[rev-vdW-DF2] amorphous SiO2 with 4.1 OH per nm², band of the symmetric Si-O stretch of OH bonded to Si (one mode per cell) at the reacting site after the step O-H* + SiMe3Cl → O-SiMe3* + HCl, 1.5 nm² cell (remark: one small patch, and a learned potential made the glass; the product may have lower forms): mean length of the stretching bonds = 1.636 Å